{"formula": "W2C(101) [Pbcn]/SrV2O6(100) [Pnma]", "xc": "r2SCAN+rVV10", "shortest distance across [Å]": 1.85, "interface dipole [eV]": -2.06}
{"formula": "Hf2S(10-10) [P63/mmc]/Te2SO7(010) [Pmn21]", "xc": "r2SCAN+rVV10", "shortest distance across [Å]": 2.06, "interface dipole [eV]": -2.64}
{"formula": "Pt(100) [Fm-3m]/Y3Al5O12(100) [Ia-3d]", "xc": "r2SCAN+rVV10", "shortest distance across [Å]": 2.04, "interface dipole [eV]": 1.46}
{"formula": "P4/mmm CoPt(100) on P42/nmc HfO2(001), fit 2", "xc": "r2SCAN+rVV10", "shortest distance across [Å]": 1.97, "interface dipole [eV]": -0.102}
{"formula": "Ga2O3(01-12) [R-3c]/Ca2Ta2O7(100) [Fd-3m]", "xc": "r2SCAN+rVV10", "shortest distance across [Å]": 1.84, "interface dipole [eV]": -0.482}
{"formula": "Ti3SiC2(0001) [P63/mmc]/La4Ti3O12(0001) [R-3]", "xc": "r2SCAN+rVV10", "shortest distance across [Å]": 2.01, "interface dipole [eV]": 2.62}
{"formula": "TaN(10-11) [P-62m]/Bi2SiO5(100) [Cmc21]", "xc": "r2SCAN+rVV10", "shortest distance across [Å]": 1.98, "interface dipole [eV]": -0.0293}
{"formula": "Cmcm ZrTe5(021) on F-43m InSb(110)", "xc": "r2SCAN+rVV10", "shortest distance across [Å]": 2.74, "interface dipole [eV]": 0.596}